Computed values

r2SCAN+U shifted to the HSE06 gap predicts that the francium manganese fluoride Fr2MnF4 (I4/mmm) has a refractive index at long wavelengths of 1.60, an electronic permittivity of 2.57, a refractive index at 589 nm of 1.62, a birefringence at long wavelengths of 0.000, a birefringence at 589 nm of 0.000 and a Abbe number of 69.
r2SCAN shifted to the HSE06 gap predicts that Ca2PoF2 (I4/mmm) has a refractive index at long wavelengths of 2.32, an electronic permittivity of 5.39, a refractive index at 589 nm of 2.52, a birefringence at long wavelengths of 0.282, a birefringence at 589 nm of 0.431 and an onset of direct absorption at 1 per μm of 2.81 eV.
r2SCAN shifted to the HSE06 gap predicts that Sr2NdCu2GaO7 (Ima2) has a refractive index at long wavelengths of 2.12, an electronic permittivity of 4.51, a refractive index at 589 nm of 2.25, a birefringence at long wavelengths of 0.307, a birefringence at 589 nm of 0.439 and a Abbe number of 9.3.
r2SCAN+rVV10 shifted to the HSE06 gap gives CsRb2Pb2Br7 (C2/m) a refractive index at long wavelengths of 1.95, an electronic permittivity of 3.82, a refractive index at 589 nm of 2.09, a birefringence at long wavelengths of 0.056, a birefringence at 589 nm of 0.115 and an onset of direct absorption at 1 per μm of 2.61 eV.